Formula  Symmetry  Method  Result
RbAuSe  Cmcm  the study of doping limits (r2SCAN+rVV10, against HSE06's band edges)  CBM energy minus n-type Fermi-level pinning energy 0.98 eV
Li₃Y₇Ge₂S₈  P1  the study of doping limits (r2SCAN, against HSE06's band edges)  CBM energy minus n-type Fermi-level pinning energy -0.73 eV
SrAgCuGeS₄  I4̄  the study of doping limits (r2SCAN, against HSE06's band edges)  CBM energy minus n-type Fermi-level pinning energy 1.33 eV
γ-indium(III) selenide  P6₁  the study of doping limits (r2SCAN+rVV10, against HSE06's band edges)  CBM energy minus n-type Fermi-level pinning energy -0.24 eV; E_F − E_V at the p-type doping limit 0.51 eV
AgCu2AsS4  I-4  the study of doping limits (r2SCAN, against HSE06's band edges)  CBM energy minus n-type Fermi-level pinning energy 0.31 eV
BaZnAsF  P4/nmm  the study of doping limits (r2SCAN+rVV10, against HSE06's band edges)  CBM energy minus n-type Fermi-level pinning energy -0.30 eV
DyY₃S₆  P2₁/m  the study of doping limits (r2SCAN+rVV10, against HSE06's band edges)  CBM energy minus n-type Fermi-level pinning energy -1.05 eV; E_F − E_V at the p-type doping limit 0.01 eV
La₂Hf₂O₅S₂  I4/mmm  the study of doping limits (r2SCAN, against HSE06's band edges)  CBM energy minus n-type Fermi-level pinning energy -0.67 eV; E_F − E_V at the p-type doping limit 0.72 eV
Ba₃Cu₂ScInO₅Te₂  I4mm  the study of doping limits (r2SCAN, against HSE06's band edges)  CBM energy minus n-type Fermi-level pinning energy 0.61 eV
ordered KTa₀.₅Nb₀.₅O₃  P4mm  the study of doping limits (r2SCAN, against HSE06's band edges)  CBM energy minus n-type Fermi-level pinning energy -1.44 eV
K4SnS4  P-421c  the study of doping limits (r2SCAN+rVV10, against HSE06's band edges)  CBM energy minus n-type Fermi-level pinning energy 0.41 eV
CuIn3P2Te2  P-4m2  the study of doping limits (r2SCAN+rVV10, against HSE06's band edges)  CBM energy minus n-type Fermi-level pinning energy 0.10 eV; E_F − E_V at the p-type doping limit 0.06 eV